Q: What does r2SCAN give for Y₃Mg₂In (space group P4/mmm)?
A: The resistivity at 300 K is 40.9 μΩ cm.

Task: estimate the r2SCAN result for V₅Ru (space group Cmmm).
Answer: resistivity at 300 K 15.6 μΩ cm

Q: What does r2SCAN give for Ta₂NiAl₃ (space group P6₃/mmc)?
A: The resistivity at 300 K is 17.8 μΩ cm.

Task: estimate the r2SCAN result for MgCu6In (space group P-6m2).
Answer: resistivity at 300 K 6.2 μΩ cm

Task: estimate the r2SCAN result for BaPd₂P₄ (space group I4/mmm) (at the lattice parameters of BaNi₂P₄).
Answer: resistivity at 300 K 32.7 μΩ cm

Q: What does PBEsol give for ordered Sr₀.₅Ca₀.₅ (space group R3̄m) (at the lattice parameters of BaCa)?
A: The resistivity at 300 K is 22.9 μΩ cm.

Q: What does r2SCAN give for ordered Sr₀.₅Ca₀.₅Si₂ (space group P3̄m1)?
A: The resistivity at 300 K is 24.2 μΩ cm.

Q: What does r2SCAN give for ordered Ta₀.₅Nb₀.₅GeSi (space group Amm2)?
A: The resistivity at 300 K is 11.3 μΩ cm.

Q: What does r2SCAN give for Sc₃CoAl₃Sn₂ (space group P6̄2m)?
A: The resistivity at 300 K is 27.5 μΩ cm.

Task: estimate the PBEsol result for Co₂Zn₂Si (space group P3̄m1) (at the lattice parameters of Co₂Al₂Si).
Answer: resistivity at 300 K 14.1 μΩ cm

Q: What does r2SCAN give for Sc2Ru3Al (space group Cmmm)?
A: The resistivity at 300 K is 14.8 μΩ cm.

Task: estimate the r2SCAN result for CaScTaPt₂ (space group I4̄m2).
Answer: resistivity at 300 K 31.6 μΩ cm

Q: What does PBEsol give for Sc₄ZrO₄ (space group I4/m)?
A: The resistivity at 300 K is 34.7 μΩ cm.

Q: What does r2SCAN give for ordered TaW₀.₅Mo₀.₅C₂ (space group Pmm2) (at the lattice parameters of Ta₂WMoN₄)?
A: The resistivity at 300 K is 61.3 μΩ cm.

Q: What does PBEsol give for Ba2Sr2Ag (space group P4/mmm)?
A: The resistivity at 300 K is 54.2 μΩ cm.

Task: estimate the r2SCAN result for ScTiAg (space group P4/nmm).
Answer: resistivity at 300 K 47.7 μΩ cm

Q: What does PBEsol give for YNb₂Ge₂ (space group I4/mmm)?
A: The resistivity at 300 K is 12.3 μΩ cm.

Task: estimate the PBEsol result for Sc₂ZrAlC (space group P4/mmm).
Answer: resistivity at 300 K 25.6 μΩ cm

Q: What does PBEsol give for Ag₃Zn (space group Pm3̄m)?
A: The resistivity at 300 K is 4.5 μΩ cm.

Task: estimate the r2SCAN result for Nb₄Ru₃Mo₂ (space group P3̄m1).
Answer: resistivity at 300 K 52.8 μΩ cm

Task: estimate the r2SCAN result for IrAl₃ (space group Pm3̄n).
Answer: resistivity at 300 K 28.1 μΩ cm

Q: What does r2SCAN give for SrCd₂Si₂ (space group I4/mmm)?
A: The resistivity at 300 K is 35.9 μΩ cm.

Q: What does r2SCAN give for SrY₂P (space group R3̄m) (at the lattice parameters of CaY₂P)?
A: The resistivity at 300 K is 79.4 μΩ cm.

Task: estimate the r2SCAN result for Ti₄TaW₃Al₂ (space group P4mm).
Answer: resistivity at 300 K 39.3 μΩ cm

Q: What does r2SCAN give for SrAu₂Al (space group R3̄m) (at the lattice parameters of SrPt₂Al)?
A: The resistivity at 300 K is 11.4 μΩ cm.

Q: What does r2SCAN give for Be5Ti (space group P6/mmm)?
A: The resistivity at 300 K is 28.2 μΩ cm.

Task: estimate the PBEsol result for LaTiGaGe₂ (space group I4̄m2) (remark: doubtful).
Answer: resistivity at 300 K 100.8 μΩ cm

Q: What does PBEsol give for Cu₅InTe (space group P4/mmm) (at the lattice parameters of Ni₅InTe)?
A: The resistivity at 300 K is 10.3 μΩ cm.

Q: What does r2SCAN give for Ta₂Mo (space group P3̄m1)?
A: The resistivity at 300 K is 15.5 μΩ cm.

Q: What does r2SCAN give for Zr₂HfC₂N (space group P3̄m1)?
A: The resistivity at 300 K is 11.6 μΩ cm.

Task: estimate the r2SCAN result for MgZnIn (space group F4̄3m) (at the lattice parameters of MgAuIn).
Answer: resistivity at 300 K 7.0 μΩ cm

Q: What does PBEsol give for TiAl₂Si (space group Cmcm)?
A: The resistivity at 300 K is 33.9 μΩ cm.